anatase titania, at 6 gigapascals; HSE03; theoretical electronic band gap 3.3 eV; vs measured: TiO2 (anatase, I41/amd) at ambient pressure: band gap 3.2 eV (bulk value)
ordered Ba0.5Ca0.5TiO3 [P4/mmm, no. 123]; GGA-PBEsol; V/N 12 Å^3/atom
IrCu3Al8 [C222, no. 21], (001) in-plane biaxial strain of +3%, no out-of-plane cell relaxation; GGA-PBE; theoretical electronic band gap 0.0 eV
wurtzite aluminum nitride, (11-20) in-plane biaxial strain of -4.5%, no out-of-plane cell relaxation; PBE+D3(BJ); theoretical electronic band gap 5.0 eV; vs measured: unstrained AlN (hexagonal, P63mc): band gap 6.3 eV